We ran r2SCAN meta-GGA on CdCoFe (P3m1) (at the lattice parameters of FeCoIn) and found that its mean density of states in a window of roughly ±0.2 eV centred on EF is 0.855 states/eV per atom, its electron spin polarization in an energy window around EF is -64.24 % and its maximum local spin moment is 2.924 μ_B. When TiMnPtIn (F-43m) is calculated with r2SCAN meta-GGA (remark: doubtful), the mean density of states in a window of roughly ±0.2 eV centred on EF is 1.168 states/eV per atom, the mean Fermi speed is 2.641 10⁵ m/s, the electron spin polarization in an energy window around EF is -58.30 % and the maximum local spin moment is 3.636 μ_B. We ran DFT-LDA on Cu2AuS2 (I4/mmm) (at the lattice parameters of AuAg2S2) and found that its mean density of states in a window of roughly ±0.2 eV centred on EF is 0.279 states/eV per atom. When Cd4Cu3 (I4/mmm) is calculated with DFT-LDA, the mean density of states in a window of roughly ±0.2 eV centred on EF is 0.259 states/eV per atom. When Al2V3Mo2 (C2/m) (on the lattice of Hf2V3Mo2) is calculated with r2SCAN meta-GGA, the mean density of states in a window of roughly ±0.2 eV centred on EF is 0.733 states/eV per atom. When beta-Nb2C is calculated with MS-B86bl, the mean density of states in a window of roughly ±0.2 eV centred on EF is 0.416 states/eV per atom. When CaBa2NAs (P4/mmm) (at the lattice parameters of Sr2CaNAs) is calculated with DFT-LDA, the mean density of states in a window of roughly ±0.2 eV centred on EF is 0.234 states/eV per atom. When SrNiGe2 (Cmcm) (+2.4% biaxial strain in the (010) plane, other dimensions held) is calculated with GGA-PBEsol, the mean density of states in a window of roughly ±0.2 eV centred on EF is 0.547 states/eV per atom, the strain energy is 10.59 meV per atom and the half-trace of the in-plane stress tensor (compression negative) is 3.606 GPa. We ran r2SCAN meta-GGA on ZrRh6Al (P4/mmm) (+2% biaxial strain in the (001) plane, other dimensions held) and found that its mean density of states in a window of roughly ±0.2 eV centred on EF is 0.770 states/eV per atom and its half-trace of the in-plane stress tensor (compression negative) is 9.120 GPa. We ran DFT-LDA on ZnNi7 (Fm-3m) and found that its mean density of states in a window of roughly ±0.2 eV centred on EF is 1.312 states/eV per atom, its electron spin polarization in an energy window around EF is -59.30 % and its maximum local spin moment is 0.463 μ_B. When Ga2AuRh2MnTi2 (P-4m2) is calculated with HSE06 hybrid DFT, the mean density of states in a window of roughly ±0.2 eV centred on EF is 0.272 states/eV per atom, the modulus of rigidity (Hill average) is 74.61 GPa, the VRH-averaged elastic modulus E is 198.9 GPa, the C11 is 319.9 GPa, the C12 is 108.1 GPa and the C13 is 169.7 GPa. When YC (Cmcm) is calculated with rMS-RPBEl, the mean density of states in a window of roughly ±0.2 eV centred on EF is 0.412 states/eV per atom and the mean Fermi speed is 5.040 10⁵ m/s. We ran r2SCAN meta-GGA on Mg3Ir4Si (I4/mmm) and found that its mean density of states in a window of roughly ±0.2 eV centred on EF is 0.281 states/eV per atom, its modulus of rigidity (Hill average) is 106.2 GPa, its VRH-averaged elastic modulus E is 268.8 GPa, its C11 is 348.7 GPa, its C12 is 121.0 GPa and its C13 is 122.3 GPa. We ran r2SCAN-L on InRu2Nb (Fm-3m) and found that its mean density of states in a window of roughly ±0.2 eV centred on EF is 0.105 states/eV per atom. When Pb2Rh (Fm-3m) is calculated with GGA-PBEsol, the mean density of states in a window of roughly ±0.2 eV centred on EF is 0.504 states/eV per atom, the mean Fermi speed is 7.349 10⁵ m/s, the modulus of rigidity (Hill average) is 25.41 GPa, the VRH-averaged elastic modulus E is 69.56 GPa, the C11 is 135.4 GPa and the C12 is 64.84 GPa. When SnMoSSe3 (Cm) is calculated with rev-vdW-DF2, the mean density of states in a window of roughly ±0.2 eV centred on EF is 0.454 states/eV per atom.